Calculated properties

V-Mo-Cr compound V₄MoCr₃ (Pmmm, no. 47), Co at the Cr position (Co_Cr) (14-fold site), 1 of 12 replaced by HSE06 hybrid DFT → substitution energy -1.30 eV
IrPd₃Ge₂Si₂ (Pm, no. 6), Cu at the Ge position (Cu_Ge) (site 1 of 2), 1 of 8 replaced by DFT (PBEsol) → substitution energy 1.09 eV
D022 tantalum trialuminide (I4/mmm, no. 139), Nb at the Ta position (Nb_Ta), 1 of 9 replaced by DFT-LDA (remark: doubtful: it includes the strain energy of another functional's geometry) → substitution energy -0.42 eV
GaAs (P42/mnm), Sn substituting for As, 1 in 16 by DFT (PBEsol) → substitution energy 1.47 eV
Sn₅Ge₅Si₂ (P3m1, no. 156), P at the Ge position (P_Ge) (site 1 of 5), 1 of 15 replaced by PET-MAD-S 1.6+D3(BJ) (machine-learned potential) → substitution energy 0.13 eV
Ca2Al3Si4 (P21), Mg substituting for Ca (site 1 of 2), 1 in 8 by DFT (PBEsol) → substitution energy 1.35 eV
TiSi₃TaC₅ (P3m1, no. 156), Zr at the Ta position (Zr_Ta), 1 of 4 replaced by BEEF-vdW (remark: doubtful: it includes the strain energy of another functional's geometry) → substitution energy -0.02 eV
Hf₃ZrC₃N (Cm, no. 8), P at the N position (P_N) (next to 3 Hf and 3 Zr), 1 of 6 replaced by r2SCAN meta-GGA (remark: doubtful) → substitution energy 2.63 eV
In3Ga3SeTe5 (Cm), Al substituting for Ga (site 2 of 3), 1 in 9 by DFT-LDA (remark: doubtful: it includes the strain energy of another functional's geometry) → substitution energy -0.24 eV
barium platinum oxide (Ba₄PtO₆) (R3̄c, no. 167), In at the Pt position (In_Pt), 1 of 4 replaced by r2SCAN meta-GGA → substitution energy -1.41 eV
2H-niobium(IV) sulfide, I at the S position (I_S), 1 of 16 replaced by r²SCAN+rVV10 → substitution energy 0.03 eV
K3GeSe3 (C2/m), Pb substituting for Ge, 1 in 4 by DFT (PBEsol) → substitution energy 0.93 eV
SrBiNO₅ (P1, no. 1), Sn at the Bi position (Sn_Bi), 1 of 4 replaced by r2SCAN meta-GGA → substitution energy 0.26 eV
indium telluride (In₃Te₄) (R3̄m, no. 166), Ge at the In position (Ge_In) (site 1 of 2), 1 of 12 replaced by SG4 (remark: doubtful: it includes the strain energy of another functional's geometry) → substitution energy 0.45 eV
Hf₃Zr₃CN₅ (Pmm2, no. 25), O at the N position (O_N) (site 3 of 5), 1 of 10 replaced by HSE06 hybrid DFT → substitution energy -1.38 eV
Ta3B4 (Immm), V substituting for Ta (12-fold site), 1 in 15 by HSE06 hybrid DFT → substitution energy 0.35 eV
Ti₄C₂SSe (P6̄m2, no. 187), Cl at the S position (Cl_S), 1 of 4 replaced by r²SCAN+SOC → substitution energy 1.00 eV
Ta₃ReS₆Se₂ (Cm, no. 8), Sb at the Se position (Sb_Se), 1 of 4 replaced by r²SCAN+D3(BJ) → substitution energy 2.06 eV
calcium copper oxide (CaCu₂O₃) (Pmmn, no. 59), La at the Ca position (La_Ca), 1 of 8 replaced by DFT (PBEsol) → substitution energy -1.38 eV
titanium aluminum nitride (Ti₂AlN) (P6₃/mmc, no. 194), F at the N position (F_N), 1 of 8 replaced by r²SCAN+rVV10 → substitution energy 1.09 eV
L12 TiIr₃ (Pm3̄m, no. 221), Rh at the Ti position (Rh_Ti), 1 of 8 replaced by HSE06 hybrid DFT (remark: doubtful: it includes the strain energy of another functional's geometry) → substitution energy 3.93 eV
ZrTiSe2Te2, Br substituting for Te (site 4 of 4) in a sheet, 1 in 12 by r2SCAN meta-GGA → substitution energy -1.13 eV
C15 TiCo₂ (Fd3̄m, no. 227), Nb at the Co position (Nb_Co), 1 of 16 replaced by HSE06 hybrid DFT → substitution energy -0.67 eV
Ca2SnO4 (Pbam), Mn substituting for Ca, 1 in 8 by DFT (PBEsol) → substitution energy 4.14 eV